1. the aqueous cleavage of the Ge-H bond of Ge(SiH3)(OH)2-H (a cluster model of SiGe) by OH⁻, 3 further explicit waters, etchant at 1 mol/L, associative path: DLPNO-CCSD(T)/CBS//B3LYP-D4 plus ωB97M-V/SMD solvation (remark: this method missed its lab check; ωB97M-V's barriers for Ge and SiGe are far above those from measured etch rates) Gibbs free energy barrier at 25 °C (largest rise from the reactants or any preceding minimum) 98.3 kJ/mol, log10 of the Eyring rate constant per bond (s⁻¹) at 25 °C and 1 M etchant -4.4
2. the aqueous oxidation of the Si-Si bond of Si(SiH3)2(OH)-SiH3 (a cluster model of silicon) by H2O2 with HF, 3 further explicit waters, etchant at 1 mol/L, its parts already together, an alternative to the lowest path found, multistep oxidation: ωB97M-V/C-PCM//B3LYP-D4 (remark: this method missed its lab check) Gibbs free energy barrier at 25 °C (largest rise from the reactants or any preceding minimum) 115.1 kJ/mol
3. Si-Ge bond-breaking step in wet etching of SiGe (modeled by the SiHF2-GeH3 cluster) by liquid water, microsolvated by 3 additional waters, in pure water, associative channel, not the lowest located: PBE0-D3(BJ)/SMD//B3LYP-D4 (remark: this method missed its lab check; ωB97M-V's barriers for Ge and SiGe are far above those from measured etch rates) Gibbs free energy barrier at 25 °C (largest rise from the reactants or any preceding minimum) 63.8 kJ/mol
4. aqueous Si-N acid hydrolysis of Si(NHSiH3)F2-NHSiH3 (SiN cluster model) with H3O⁺, associative pathway, 3 additional explicit waters, etchant concentration 1 mol/L: PBE0-D3(BJ)/SMD//B3LYP-D4 (remark: this method missed its lab check; ωB97M-V's Si-N barriers are far below those from measured etch rates) Gibbs free energy barrier at 25 °C (largest rise from the reactants or any preceding minimum) 58.6 kJ/mol, log10 of the Eyring rate constant per bond (s⁻¹) at 25 °C and 1 M etchant 2.5